Q: What does r2SCAN on r2SCAN+rVV10 geometries give for reacted SiH3(NMe2) (split into C2H8NSi (on O and Zn) and H (on Ga)) on bare non-crystalline InGaZnO4 (areal coverage of 0.86 per square nanometer) (remark: one small patch, and a learned potential made the glass; other products may be lower)?
A: The adsorbate-induced vacuum level shift relative to the adsorbate-free surface is -0.87 eV.

Q: What does RPA@r2SCAN on r2SCAN+rVV10 geometries give for the 180° domain boundary on (10-10) in wurtzite AlN (IDB* running along the zigzag direction) (remark: not checked against measurements; in a short cell, with convergence untested)?
A: The wall energy is 257 mJ/m² and the domain-wall migration barrier per unit area is 555.0 mJ/m².

Task: estimate the rev-vdW-DF2 result for atomic zinc adsorbed on molybdenum (110) (remark: this method missed its lab check on binding energies).
Answer: ΔG of adsorption at 200 °C and a pressure of 10 Pa, harmonic adsorbate model -0.53 eV, ΔG of adsorption at 300 °C and a pressure of 10 Pa, harmonic adsorbate model -0.34 eV and ΔG of adsorption at 400 °C and a pressure of 10 Pa, harmonic adsorbate model -0.14 eV

Task: estimate the r2SCAN + one-dimensional multiphonon theory with HSE06 coupling result for Ga on Si's site next to a vacancy of Si in zinc-blende SiGe [F-43m] (an ordered alloy, net spin 0 μB at charge -1 and 1 μB at charge -2) (remark: the same atoms are lower as another defect; the spin is unsure; the pair isn't bound at some charges; from an extrapolated curve; other routes probably dominate; such values missed their lab check badly, and real capture can be far faster).
Answer: electron capture cross-section σn at room temperature via direct multiphonon emission, defect charge q = -1 before capture 5.4e-18 cm²

Task: estimate the rev-vdW-DF2 result for the reaction Mo(NH3)Cl* → Mo(NH3)* + Cl* on Mo/N-terminated β-Mo2N(001) (remark: this method puts whole depositions too far uphill).
Answer: ΔEr (each adsorbed species calculated separately) 0.21 eV

Task: estimate the B3LYP-D4/C-PCM result for the transition state in the aqueous cleavage of the Ge-H bond of GeH(GeH3)2-H (a cluster model of germanium) by NH2O⁻ (3 further explicit waters, etchant at 1 mol/L, direct path with no adduct; at this point: Ge-O forms, Ge-H breaks and 2 H transfers).
Answer: interatomic distance r(Ge-H) for the bond to the departing group 2.197 Å, magnitude of the imaginary vibrational frequency 861 cm-1, germanium–oxygen separation along the forming bond 1.930 Å and angle between the forming bond and the leaving-group bond 174 degrees

Task: estimate the r2SCAN ΔSCF on r2SCAN+rVV10 geometries result for a C atom (in CH3; bonded to 3 H, and to Si of the surface) of reacted GaMe3 (split into C2H6Ga (on Si) and CH3 (on Si)) on Si(100)-(2×1) with the dangling bond of every dimer atom saturated by one H (areal coverage of 0.85 per square nanometer) (remark: its lab check passed, but had no case like this; other products may be lower).
Answer: C 1s BE (vs. E_vac of the adsorbate-free surface, one-point calibration to experiment) 289.09 eV

Task: estimate the ωB97M-V//ωB97X-D3(BJ) result for e + SiF2(OH)2 → OH + SiF2(OH)+ + 2e (dissociative ionization, gas phase) (remark: not checked against measurements).
Answer: Eth (thermochemical, 0 K) 14.06 eV

Q: What does DFT (PBEsol) give for the band of the umbrella of SiH3 bonded to O (mixed with the O-Si stretch of SiH3 bonded to O; the lower in wavenumber of 2 such; one mode per cell) at the reacting site after the step Hf-O-H* + SiH3(NiPr2) → Hf-O-SiH3* + HNiPr2 (earlier: HfCl4 binds at O-H and loses Cl as HCl, then H2O replaces the grafted group's Cl with OH, releasing HCl (three times)) on α-cristobalite SiO2(101) slab bearing 4.9 single silanols (≡Si-OH) per square nanometer of surface (1.6 nm² per periodic cell) (remark: not checked against measurements; the product may have lower forms)?
A: The IIR per cell (E ⊥ surface) is 260 km/mol.

Q: What does r2SCAN+rVV10 give for an isolated HfO2(111) slab of 5 cation planes built from the cubic P-43m phase (double-sided H2O adsorption, 2 per side per 44 Å² cell) (remark: not checked against measurements; the film left that phase as it relaxed, and what it became depends on the search; sensitive to the arrangement of H)?
A: The mean bond length of OH with 2 nearest-neighbour cations at the face of lower vacuum energy is 2.12 Å, the average Bader charge of OH bonded to 2 cations on the surface with the lower vacuum level is -0.68 e, the mean bond length of OH with 3 nearest-neighbour cations at the face of lower vacuum energy is 2.31 Å and the average Bader charge of OH bonded to 3 cations on the surface with the lower vacuum level is -0.68 e.

Task: estimate the B2GP-PLYP-D3(BJ)//ωB97X-D3(BJ) result for the gas-phase dissociative electron attachment e⁻ + ZnMe(NEtMe) → ZnMe⁻ + NEtMe (remark: not checked against measurements).
Answer: Eth (thermochemical, 0 K) 2.26 eV

Q: What does r2SCAN-D4//ωB97X-D3(BJ) give for the gas-phase dissociative ionization e⁻ + SiCl3(NCO) → SiCl2(NCO) + Cl⁺ + 2 e⁻ (remark: not checked against measurements)?
A: The Eth (thermochemical, 0 K) is 17.64 eV.